BeNiCr₂O₅ (#55)
functional: DFT (r2SCAN)
highest magnetic moment on any atom: 2.46 Bohr magnetons
saturation magnetic polarisation Js: 0.14 T
lowest energy among non-FM spin configurations, referenced to FM: -37 meV per magnetic atom